First-principles data

α-cristobalite SiO2(101) with 4.9 single silanols per nm², reaction O-Ni(acac)* + N2H4 → O-Ni(NHNH2)* + Hacac (co-reactant's ligand exchange; following O-H* + Ni(acac)2 → O-Ni(acac)* + Hacac; the grafted Ni is bonded to one O and one OH of the surface), 1.63 nm² cell by transition-state theory on HSE06-D3(BJ)//r2SCAN+rVV10 (remark: r2SCAN+rVV10 missed its lab check on barriers; a spin crossing wasn't calculated; the products lie above the transition state) → log10(rate/s⁻¹) per free site from the gas at 1 Torr, 100 °C -2.4, log10(rate/s⁻¹) per free site from the gas at 1 Torr, 200 °C -1.8, log10(rate/s⁻¹) per free site from the gas at 1 Torr, 300 °C -1.3, log10(rate/s⁻¹) per free site from the gas at 1 Torr, 400 °C -1.0, log10 k (s⁻¹) for barrier crossing from the adsorbed state, 100 °C -0.6, log10 k (s⁻¹) for barrier crossing from the adsorbed state, 200 °C 2.3
β-Si₃N₄(0001) surface with 6.0 NH₂/nm² and 6.0 NH/nm², reaction N-SiCl3* + NH2 → N-SiCl2(NH2)* + Cl (ligand's substitution by a radical; following N-H* + SiCl4 → N-SiCl3* + HCl; the grafted Si is bonded to one NH of the surface), 1.50 nm² surface cell by transition-state theory on RPBE//r2SCAN+rVV10 (remark: not checked against measurements) → log10(rate/s⁻¹) per free site from the gas at 1 Torr, 100 °C -6.0, log10(rate/s⁻¹) per free site from the gas at 1 Torr, 200 °C -4.3, log10(rate/s⁻¹) per free site from the gas at 1 Torr, 300 °C -3.1, log10(rate/s⁻¹) per free site from the gas at 1 Torr, 400 °C -2.3